Calculated properties

We ran PBEsol+D3 on SiO2 in P6222 (remark: doubtful: it includes the strain energy of another functional's geometry) and found that its total energy with respect to the C2/c structure is -3.04 meV atom⁻¹.